the gas-phase ion-pair formation e⁻ + ZrCpCl3 → ZrCpCl2⁺ + Cl⁻ + e⁻ was studied in r²SCAN-D4//ωB97X-D3(BJ) (remark: not checked against measurements), where its thermochemical threshold energy at 0 K equals 8.07 eV.
the gas-phase dissociative ionization e⁻ + GeH3Ph → GeH3 + Ph⁺ + 2 e⁻ was studied in ωB97M-V//ωB97X-D3(BJ) (remark: not checked against measurements), where its thermochemical threshold energy at 0 K equals 11.79 eV.
the dissociative (e,2e) ionization of gas-phase Sc(SiH3)3 to SiH3⁺ and neutral Sc(SiH3)2 was studied in r²SCAN-D4//ωB97X-D3(BJ) (remark: not checked against measurements; an electronic state is unsure), where its thermochemical threshold energy at 0 K equals 10.52 eV.
Within PBE0-D3(BJ)//ωB97X-D3(BJ), the electron-induced loss of a singly charged hydrogen cation from gas-phase P(O)H leaving neutral PO and 2 free electrons (remark: not checked against measurements) is found to have a thermochemical threshold energy at 0 K of 16.32 eV.